Calculated properties

DFT (r2SCAN) gives LaPdGe (P-6m2) a nearest-neighbour Pd–Ge distance of 2.58 Å and a nearest-neighbour La–Pd distance of 3.25 Å.
r2SCAN+rVV10 predicts that rhombohedral In1 Te8 Ti4 (#160) has a nearest-neighbour Ti–Te distance of 2.71 Å and a nearest-neighbour In–Te distance of 2.74 Å.
r2SCAN+rVV10 predicts that orthorhombic Cl5 Cs2 In1 K1 (#36) has a nearest-neighbour In–Cl distance of 2.55 Å, a nearest-neighbour K–Cl distance of 3.08 Å and a nearest-neighbour Cs–Cl distance of 3.36 Å.
DFT (r2SCAN) predicts that orthorhombic N1 Sc2 Zr1 (#71) has a nearest-neighbour Sc–N distance of 2.24 Å and a nearest-neighbour Zr–N distance of 2.24 Å.
DFT (r2SCAN) predicts that tetragonal Cr1 Ga1 O6 Rh1 (#102) has a nearest-neighbour Cr–O distance of 1.88 Å, a nearest-neighbour Rh–O distance of 1.94 Å and a nearest-neighbour Ga–O distance of 1.96 Å.
DFT (r2SCAN) predicts that Nb2VMo5 (I4/mmm) has a Mo–Mo nearest-neighbor distance of 2.74 Å, a nearest-neighbour Nb–Mo distance of 2.74 Å and a nearest-neighbour V–Mo distance of 2.74 Å.
DFT (r2SCAN) gives triclinic Mo6 Ni1 Te8 (#1) a nearest-neighbour Ni–Te distance of 2.43 Å, a nearest-neighbour Ni–Mo distance of 2.61 Å, a Mo–Mo nearest-neighbor distance of 2.65 Å and a nearest-neighbour Mo–Te distance of 2.71 Å.
r2SCAN+U predicts that orthorhombic Mn2 O7 Rb1 Ti2 (#44) has a nearest-neighbour Ti–O distance of 1.76 Å, a nearest-neighbour Mn–O distance of 1.99 Å and a nearest-neighbour Rb–O distance of 2.91 Å.